First-principles data

ClI₂O₆Y (space group P-6m2) by r2SCANh → magnetic moment per atom 0.00 Bohr magnetons per atom
Co₂EuP₂ (space group I4/mmm) by DFT-PBE → magnetic moment per atom 0.00 Bohr magnetons per atom